PtAu (P4/mmm), (110) plane strained biaxially by +0.5%; EAM (force field); elastic strain energy: 0.894 meV/atom; mean in-plane stress σ$_{∥}$ (positive = tensile): 0.705 GPa
thiospinel CuTi$_{2}$S$_{4}$ (Fd$\bar{3}$m), (001) plane strained biaxially by -2%; r2SCAN meta-GGA; elastic strain energy: 6.876 meV/atom; mean in-plane stress σ$_{∥}$ (positive = tensile): -3.085 GPa
ordered W$_{0.5}$Mo$_{0.5}$Te$_{2}$, atomically thin sheet, in-plane uniaxial ε = +0.75%, ⊥ shortest lattice translation; GGA-PBEsol; elastic strain energy: 0.557 meV/atom; σ$_{2D}$ (uniaxial, tensile positive): 0.668 N/m
MoW3Se8, sheet, +1% biaxial strain in its plane; r2SCAN meta-GGA; elastic strain energy: 2.812 meV/atom; average in-plane stress (tensile positive): 1.467 N/m